DFT results

amorphous SiO2 of ordinary density, built by bond switching, one CO2 molecule / transition-state theory on rev-vdW-DF2 on r2SCAN+rVV10 geometries (remark: not checked against measurements; the glass is a bond-switching model; uncertain by an order of magnitude or more; a real film may be far more permeable) / log10 of the permeability in mol/(m s Pa) (dilute gas, 200 °C, median over 5 cells) -24.9 / log10 of the permeability in mol/(m s Pa) (dilute gas, 400 °C, median over 5 cells) -22.2 / log10 of the permeability in mol/(m s Pa) (dilute gas, 900 °C, median over 5 cells) -19.4
a-C:H with a hydrogen content of 36 at.% (simulation cell C₉₆H₅₄), one NO molecule / transition-state theory on r2SCAN+rVV10 (remark: not checked against measurements; the glass is a bond-switching model; the search can miss sites where the gas takes an electron or reacts; uncertain by an order of magnitude or more; a real film may be far more permeable; in some cells a lower path may be missing, or the barrier is only a lower bound for its path, or the gas reacts beyond the saddle) / log10 of the permeability in mol/(m s Pa) (dilute gas, 200 °C, median over 5 cells) -29.0 / log10 of the permeability in mol/(m s Pa) (dilute gas, 400 °C, median over 5 cells) -24.9
silicon oxycarbide (amorphous, 9 at% C, 0 at% H, model formula Si₄₂C₁₀O₆₄), one Cl2 molecule / transition-state theory on r2SCAN+rVV10 (remark: not checked against measurements; the glass is a bond-switching model; may hold only below about 10^2 Pa; for the intact gas, which may also react with the glass; may be too low, as a cell with no path isn't counted; uncertain by an order of magnitude or more; a real film may be far more permeable; in some cells the top is approximate, as no saddle converged) / log10 of the permeability in mol/(m s Pa) (dilute gas, 25 °C, median over 4 cells) -30.3
P2O5-SiO2 glass with an atomic ratio Si:P of 8:1 (model composition Si₃₂P₄O₇₄), one CH4 molecule / transition-state theory on PBE0-D3(BJ) on r2SCAN+rVV10 geometries (remark: not checked against measurements; the glass is a bond-switching model; uncertain by an order of magnitude or more; a real film may be far more permeable; in some cells the gas only turns or shifts at the saddle, or counted from a lower form of the glass, or one of the path's saddles is unconfirmed, so the barrier may be too low) / log10 of the permeability in mol/(m s Pa) (dilute gas, 25 °C, median over 5 cells) -38.8 / log10 of the permeability in mol/(m s Pa) (dilute gas, 200 °C, median over 5 cells) -30.0 / log10 of the permeability in mol/(m s Pa) (dilute gas, 400 °C, median over 5 cells) -25.5 / log10 of the permeability in mol/(m s Pa) (dilute gas, 900 °C, median over 5 cells) -20.8
SiOCN (amorphous, 11 at% H, model formula Si₄₀O₄₀N₁₈C₁₀H₁₄), one H2 molecule, passing through a ring of 11 Si, 5 N and 6 O at one cell's bottleneck, centered 1.84 Å from the nearest atom of the glass before gas insertion, closest approach H to H 1.86 Å / transition-state theory on r2SCAN+rVV10 (remark: not checked against measurements; the glass is a bond-switching model; one of the path's saddles is unconfirmed, so the barrier may be too low; uncertain by an order of magnitude or more; a real film may be far more permeable) / log10 of the permeability in mol/(m s Pa) (that cell's, dilute gas, 25 °C) -13.9 / log10 of the permeability in mol/(m s Pa) (that cell's, dilute gas, 200 °C) -13.5 / log10 of the permeability in mol/(m s Pa) (that cell's, dilute gas, 400 °C) -13.2
porous organosilica glass (SiCOH) with Me/Si = 2/3 (simulation cell: Si₂₇C₁₈O₄₅H₅₄), one CO2 molecule / transition-state theory on r2SCAN+rVV10 (remark: not checked against measurements; the glass is a bond-switching model; uncertain by an order of magnitude or more; a real film may be far more permeable; in some cells the gas only turns or shifts at the saddle, or the top is approximate, as no saddle converged, or a lower path may be missing, or one of the path's saddles is unconfirmed, so the barrier may be too low) / log10 of the permeability in mol/(m s Pa) (dilute gas, 200 °C, median over 5 cells) -12.0 / log10 of the permeability in mol/(m s Pa) (dilute gas, 400 °C, median over 5 cells) -12.4